DFT results

Crystal & Case & Method & Remark & Barrier to domain-wall motion in the defect-free reference, same wall area [eV] \\
\hline
substitutional La_Hf defect at the (010) 180° domain wall of Pca2_1 HfO2 & with the tetragonal pattern reversed and the polar layers in register, which is locally Pbca, at -2% biaxial strain across the polar axis, charge -1, defect at (0, 0, 0) of the non-polar parent's cell, one defect per 52 Å² of wall, wall moving with oxygen crossing the cation plane & HSE06 on r2SCAN+rVV10 geometries & not checked against measurements & 0.831 \\
substitutional Al_Hf defect at the (010) 180° domain wall of Pca2_1 HfO2 & with the tetragonal pattern kept and the polar layers in register, at -2% biaxial strain across the polar axis, charge -1, defect at (0, 0, 0) of the non-polar parent's cell, one defect per 52 Å² of wall, wall moving with oxygen staying in its cation tetrahedron & r2SCAN+rVV10 & not checked against measurements & 0.163 \\